{"compound": "C3H9ISn", "space_group": "P21/m", "method": "HSE06+D3", "remark": "doubtful", "hole mass (harmonic mean over directions) [m_e]": 3.436}
{"compound": "CsRbZnH4", "space_group": "Cmcm", "method": "DFT (PBEsol)", "hole mass (harmonic mean over directions) [m_e]": 0.881, "shear modulus (Hill average) [GPa]": 12.23, "Young's modulus (Hill average) [GPa]": 29.65, "Poisson's ratio (Hill average)": 0.213, "longitudinal speed of sound in a polycrystal [km/s]": 2.865}
{"compound": "RbRhS2", "space_group": "R-3m", "method": "HLE17", "hole mass (harmonic mean over directions) [m_e]": 1.414}
{"compound": "NaAlSiSe4", "space_group": "I-4", "system": "using the NaAlSiS4 cell parameters", "method": "vdW-DF2", "remark": "doubtful", "hole mass (harmonic mean over directions) [m_e]": 1.412}
{"compound": "AuCrS2", "space_group": "P2/c", "method": "hybrid DFT (HSE06)", "remark": "not the ground state", "hole mass (harmonic mean over directions) [m_e]": 0.467, "largest spin moment on one atom [μB]": 2.970}
{"compound": "CdBi2S4", "space_group": "C2/m", "method": "DFT (PBEsol)", "remark": "doubtful", "hole mass (harmonic mean over directions) [m_e]": 0.654}
{"compound": "ZrMo2O8", "space_group": "C2/m", "system": "-0.8% uniaxial strain along [001]", "method": "TASK", "hole mass (harmonic mean over directions) [m_e]": 2.450}
{"compound": "InGaAl3P5", "space_group": "R3m", "system": "+2.4% biaxial strain parallel to (0001)", "method": "SCAN", "hole mass (harmonic mean over directions) [m_e]": 0.336, "energy relative to the unstrained cell [meV/atom]": 14.46, "mean in-plane stress, positive in tension [GPa]": 4.273}
{"compound": "Li6TaBiO8", "space_group": "Fmm2", "system": "uniaxial strain ε = -2% along [010]", "method": "DFT (PBEsol)", "remark": "doubtful", "hole mass (harmonic mean over directions) [m_e]": 2.496}
{"compound": "Ga5AlP2As4", "space_group": "Pmm2", "system": "sheared by +1.8% between the [010] and [001] axes", "method": "optB88-vdW", "hole mass (harmonic mean over directions) [m_e]": 0.150}
{"compound": "Ba2OTe", "space_group": "P4/nmm", "system": "-3% biaxial strain parallel to (001)", "method": "DFT (PBEsol)", "hole mass (harmonic mean over directions) [m_e]": 0.416, "median energy of the optical transitions [eV]": 5.288, "energy relative to the unstrained cell [meV/atom]": 20.12, "mean in-plane stress, positive in tension [GPa]": -3.567}
{"compound": "Sc2Se2Te", "space_group": "Immm", "system": "+1% biaxial strain parallel to (001)", "method": "mBJ", "remark": "doubtful", "hole mass (harmonic mean over directions) [m_e]": 0.301}
{"compound": "Ge4Se3Te", "space_group": "Pm", "system": "+0.8% uniaxial strain along [010]", "method": "rSCAN", "hole mass (harmonic mean over directions) [m_e]": 0.362}
{"compound": "carbonyl sulphide", "space_group": "R3m", "method": "DFT (LDA)", "hole mass (harmonic mean over directions) [m_e]": 3.016}
{"compound": "Cs2ZrClBr5", "space_group": "I4mm", "method": "LAK", "remark": "doubtful", "hole mass (harmonic mean over directions) [m_e]": 1.380}
{"compound": "C5H10N2O7P2", "space_group": "P-1", "system": "external pressure of 4 GPa", "method": "r2SCAN+D4", "hole mass (harmonic mean over directions) [m_e]": 3.033}
{"compound": "β-stannous selenide", "system": "+1.5% biaxial strain parallel to (001)", "method": "DFT (r2SCAN)", "hole mass (harmonic mean over directions) [m_e]": 0.106, "measured": "unstrained SnSe (orthorhombic, distorted NaCl, Pnma): hole mass = 0.15 m_e"}
{"compound": "CsAlTe2", "space_group": "Immm", "method": "MS1", "hole mass (harmonic mean over directions) [m_e]": 0.908}
{"compound": "wurtzite manganese monoselenide", "method": "DFT (r2SCAN)", "remark": "not the ground state", "hole mass (harmonic mean over directions) [m_e]": 0.301, "largest spin moment on one atom [μB]": 4.492}
{"compound": "C16H8S3", "space_group": "P212121", "method": "rVV10", "remark": "doubtful: the cell isn't fully relaxed", "hole mass (harmonic mean over directions) [m_e]": 4.216}
{"compound": "LaSnSbO6", "space_group": "P-31m", "method": "TM", "hole mass (harmonic mean over directions) [m_e]": 2.394, "energy relative to the P312 order [meV/atom]": 38.65}
{"compound": "Ge2H6Zn", "space_group": "P21/c", "method": "r2SCAN+D3(BJ)", "hole mass (harmonic mean over directions) [m_e]": 1.092}
{"compound": "SrPbW2O8", "space_group": "I-4", "system": "using the BaSrW2O8 cell parameters", "method": "DFT (PBEsol)", "hole mass (harmonic mean over directions) [m_e]": 2.825}
{"compound": "ScSbTe3", "space_group": "Cmc21", "method": "r2SCAN+D3(BJ)", "remark": "doubtful", "hole mass (harmonic mean over directions) [m_e]": 0.289}